rev-vdW-DF2 predicts that SiH2I2 adsorbed on Si-terminated tetragonal MoSi2(112) precovered with 14.5 F per nm² (1.24 nm² cell) (remark: the surface itself rearranges; an adsorbed state may be short-lived; the layer has a lower arrangement that the search missed; may include a further rebuilding of the surface) has a longest iodine-silicon bond length in the adsorbate of 2.46 Å and a longest silicon-hydrogen bond length in the adsorbate of 1.49 Å.